freestanding (100)-oriented cubic fluorite CeO2 (Fm-3m) film 6 cation layers thick, with 1 HF taken up on each face per 29 Å² cell / HSE06 on r2SCAN+rVV10 geometries (remark: this method missed its lab check; sensitive to the arrangement of H; the k-mesh can miss a band edge) / ionisation energy I from bulk E_v (mean of top and bottom faces): 8.33 eV
a free-standing (001) film of 6 cation layers cut from polar orthorhombic (Pca21) ZrO2, polar axis c, 1×2 cell, with 2 × (OH⁻ added on the positive face and H⁺ added on the negative face), doped with 1 La for Zr and 1 F for O per 53 Å² cell, dopants in the outermost cation layer at the polarization's negative face / one-shot HSE06 on r2SCAN+rVV10 orbitals and geometries (remark: not checked against measurements; sensitive to the arrangement of H; the k-mesh can miss a band edge) / ionisation energy of the positively polarised face: 7.50 eV / IP (P⁻ surface): 6.70 eV / P+ surface electron affinity: 2.22 eV / electron affinity (EA) on the face with negative polarisation charge: 1.42 eV / calculated E_gap (counting any surface states): 5.29 eV
unsupported 6-cation-layer slab model of the rutile (P42/mnm) TiO2 (110) surface, 2×1 cell, bare, doped with 1 Al for Ti and 1 interstitial H per 38 Å² cell, dopants in the outermost cation layer / r2SCAN+rVV10 (remark: not checked against measurements; the k-mesh can miss a band edge) / ionization potential (IP) at the face nearest the dopants: 6.71 eV / ionisation potential of the surface furthest from the dopants: 7.59 eV / E_vac − E_CBM at the surface near the dopants: 4.40 eV / far-side electron affinity: 5.28 eV / calculated E_gap (counting any surface states): 2.31 eV
(001) slab in vacuum with 2 cation layers cleaved from bulk α-PbO2-type SnO2 (space group Pbcn), indexed on a 4.7 × 5.7 × 5.2 Å cell, bare / one-shot HSE06 on r2SCAN+rVV10 orbitals and geometries (remark: not checked against measurements; the film left that phase as it relaxed, and what it became depends on the search; the k-mesh can miss a band edge) / average ionization potential of the two surfaces: 8.50 eV / electron affinity averaged over both surfaces: 6.01 eV / calculated E_gap (counting any surface states): 2.49 eV